Na2WBr6 in R-3
functional: r²SCAN+rVV10
magnetization M: 0.22 μB/atom

KCuTe in P4/nmm
functional: r²SCAN+rVV10
magnetization M: 0.00 μB/atom

AcPaO4 in P4/mmm
functional: DFT (r2SCAN)
magnetization M: 0.00 μB/atom

PbFCl-type calcium fluorobromide
functional: hybrid DFT (HSE06)
magnetization M: 0.00 μB/atom

CoRhGe2 in P21/m
functional: DFT (r2SCAN)
magnetization M: 0.00 μB/atom

cesium cadmium bromide (CsCdBr3) in Pm-3m
functional: DFT (PBE)
magnetization M: 0.00 μB/atom

Cs2SnBr2Cl2 in I4/mmm
functional: r²SCAN+rVV10
magnetization M: 0.00 μB/atom

sodium sulfide (Na2S) in P2_1/m
functional: DFT (r2SCAN)
magnetization M: 0.00 μB/atom

O3-lithium chromium oxide
functional: DFT (PBE)
magnetization M: 0.00 μB/atom

Y2Mg2N3Cl in R-3m
functional: DFT (r2SCAN)
magnetization M: 0.00 μB/atom

Fe8Al in R-3
functional: DFT (r2SCAN)
magnetization M: 2.25 μB/atom

ErCuAs2 in P4/nmm
functional: DFT (r2SCAN)
remark: 4f moments left out
magnetization M: 0.00 μB/atom

MgBeF4 in Cmcm
functional: r²SCAN0
magnetization M: 0.00 μB/atom

Fe4TeSe5 in P1
functional: DFT (r2SCAN)
magnetization M: 0.00 μB/atom

Cs3MgInSn3 in Pmn2_1
functional: DFT (PBE)
magnetization M: 0.00 μB/atom

NdCuSe2 in P21/c
functional: DFT (r2SCAN)
remark: 4f moments left out
magnetization M: 0.00 μB/atom

CuInMo2O8 in R-3
functional: DFT (r2SCAN)
magnetization M: 0.00 μB/atom

palladium tetrafluoride (PdF4) in R-3
functional: DFT (r2SCAN)
magnetization M: 0.00 μB/atom

Zr3Ta5V16 in P-43m
functional: DFT (r2SCAN)
remark: the magnetic order is undecided
magnetization M: 0.16 μB/atom

Hf4Co7Ge6 in Im-3m
functional: DFT (PBE)
magnetization M: 0.00 μB/atom

sodium chromate (Na2CrO4) in P-3m1
functional: DFT (r2SCAN)
magnetization M: 0.00 μB/atom

Mn2Sc2O7 in Fd-3m
functional: DFT (r2SCAN)
remark: the magnetic order is undecided
magnetization M: 0.55 μB/atom

inverse spinel nickel aluminate in Imma
functional: DFT (PBE)
magnetization M: 0.00 μB/atom

manganese(IV) oxyhydroxide (MnO(OH)2) in Cm
functional: r²SCAN+U+rVV10
magnetization M: 0.00 μB/atom

LiHB2O4 in P1
functional: r²SCANh
magnetization M: 0.00 μB/atom

CeRh3B in Pm-3m
functional: DFT (PBE)
magnetization M: 0.02 μB/atom

Ba2AsCl in Pnma
functional: DFT (r2SCAN)
magnetization M: 0.00 μB/atom

K2HfZr3O9 in P2_1/m
functional: DFT (r2SCAN)
magnetization M: 0.00 μB/atom

CoPt2O6 in P-31m
functional: DFT (r2SCAN)
magnetization M: 0.00 μB/atom

MnV3O(OH)10·H2O in Pc
functional: r²SCAN+U+rVV10
remark: the magnetic order is undecided
magnetization M: 0.36 μB/atom

TiMn4Ga2Sn in I4/mmm
functional: r²SCAN+rVV10
magnetization M: 1.51 μB/atom

NOI in C2/m
functional: r²SCAN+D4
magnetization M: 0.00 μB/atom